Calculated properties

When the transition state of the gas-phase ligand exchange RuCl4 + AlI3 → RuCl3I + AlClI2 (singlet path, step 2 of 2) is calculated with ωB97X-D3(BJ), the Al-Cl bond distance (bond that forms during the reaction) is 2.10 Å and the MBO(Al–Cl) for the bond formed during the reaction is 1.14.
We ran ωB97X-D3(BJ) on the transition state of the gas-phase ligand metathesis of BCl2CH3 with Al(CH3)3 yielding BCl(CH3)2 and Al(CH3)2Cl (singlet path) and found that its r_Al–Cl (forming bond) is 2.46 Å and its MBO of the forming Al–Cl bond is 0.37.